{"compound": "hexagonal GaIn3Ti5", "space_group": "P6_3/mcm", "method": "GGA-PBE", "maximum local moment m_max [μB]": 0.40, "saturation magnetization [T]": 0.00, "Fermi-level spin polarization magnitude [%]": 0.0, "E(lowest non-FM order) − E(FM) [meV per magnetic atom]": -9}
{"compound": "tetragonal CoK2O4Ti", "space_group": "I-4", "method": "r2SCAN+U", "maximum local moment m_max [μB]": 2.48, "saturation magnetization [T]": 0.00, "E(lowest non-FM order) − E(FM) [meV per magnetic atom]": -3}
{"compound": "orthorhombic AsCr2O6Sb", "space_group": "Pmc2_1", "method": "r2SCAN meta-GGA", "maximum local moment m_max [μB]": 2.42, "saturation magnetization [T]": 0.00, "E(lowest non-FM order) − E(FM) [meV per magnetic atom]": -6}
{"compound": "La4Ni3O9", "space_group": "Immm", "method": "r2SCAN meta-GGA", "maximum local moment m_max [μB]": 1.42, "saturation magnetization [T]": 0.00, "Fermi-level spin polarization magnitude [%]": 0.0, "E(lowest non-FM order) − E(FM) [meV per magnetic atom]": -51}